Simulation summary

crystal & space group & theory & plasma frequency [eV] & √⟨v_F²⟩ [×10⁵ m/s] & ρ$_{0λ}$ product [×10⁻¹⁶ Ω m²] & min. plasma freq. [eV] & max. plasma freq. [eV] & ρλ along the most favorable axis [×10⁻¹⁶ Ω m²] \\
\hline
Ca3Pd8Bi & R3m & r2SCAN & 2.91 & 3.20 & 19.6 & 2.52 & 3.09 & 17.4 \\